Calculated properties

[r2SCAN] low-density non-crystalline InGaZnO4 (mass density 5.53 g/cm³), Zn atom (bonded to 4 O; 3.34 Å from the defect) at an O vacancy holding one H (charge -1; as H on metal; the missing O was bonded to 3 In and 1 Ga; nearest metals Ga at 2.0 Å, In at 2.2 Å, In at 2.3 Å, In at 2.7 Å and In at 3.0 Å) (remark: not checked against measurements; a learned potential made the glass; metals trap two of the electrons, and in HSE06 such forms are almost never as stable as charge +1; without the cell's charged background, about 0.2 eV higher per unit of positive charge; with the core hole its sign may differ): initial-state Zn 1s core-level shift (CLS) from the mean Zn binding energy in the defect-free film = -0.10 eV, initial-state Zn 1s core-level shift (CLS) from the same atom's binding energy in the pristine structure = -0.02 eV